r²SCAN run on substitutional Be on the Nb site in amorphous NbN, mean over sites (remark: not checked against measurements; a learned potential made the glass; some hops differ from the host atom's; only 1 site gave a value; sites were chosen for an easy hop of the host's atom) finished: binding energy of the solute–V_Nb pair at neighbouring sites (positive = bound) = -0.58 eV, activation energy of the vacancy hop relative to that of Nb itself (difference in barriers minus vacancy binding) = -1.30 eV